{"compound": "Ti3Co", "space_group": "Immm", "method": "r2SCAN", "remark": "without LO-TO splitting", "highest optical phonon frequency at Γ [cm-1]": 310}
{"compound": "HfSSe", "space_group": "P3m1", "system": "at 1 GPa", "method": "HSE06+D3(BJ)", "remark": "without LO-TO splitting", "highest optical phonon frequency at Γ [cm-1]": 343}
{"compound": "GaAl₄As₃N₂", "space_group": "R3m", "method": "PET-OMAD-S (machine-learned potential)", "remark": "without LO-TO splitting", "highest optical phonon frequency at Γ [cm-1]": 672}
{"compound": "CaCsSCl", "space_group": "R3m", "method": "optPBE-vdW", "remark": "without LO-TO splitting", "highest optical phonon frequency at Γ [cm-1]": 252}